First-principles data

1. amorphous HfO2 surface bearing 6.7 OH groups per nm², reaction O-[C8H11O2Si]* + HfCp(NMe2)3 → O-Hf(C5H5)(NMe2)2* + [C8H11O2Si]NMe2* (HfCp(NMe2)3 = (cyclopentadienyl)tris(dimethylamido)hafnium) at a full inhibitor layer of trimethoxy(phenyl)silane (bound by SiPh(OMe)3 + H* → SiC8H11O2* + CH4O; 2.5 per nm²), less one molecule per cell,, supercell area 1.19 nm², p_gas = 10 Pa: transition-state theory on rev-vdW-DF2//r²SCAN+rVV10 (remark: not checked against measurements; an unconfirmed saddle; one patch of a glass that a learned potential made; other bonds change too; the reference layer relaxed to a lower form; with estimated vibrations) lg(k/s⁻¹) for the reaction starting from the adsorbed state, 250 °C -10.1